Computed values

Within rev-vdW-DF2, a bilayer of GaSe-type GaInSe2 (Se-Ga-In-Se from the bottom) in AbbA CbbC stacking (stacking listed bottom to top, anions in uppercase) (remark: not checked against measurements; sensitive to the choice of valence shells) is found to have an energy relative to AbbA BaaB stacking of -5.30 meV per unit cell and an interlayer spacing between the facing atomic planes of 3.064 Å.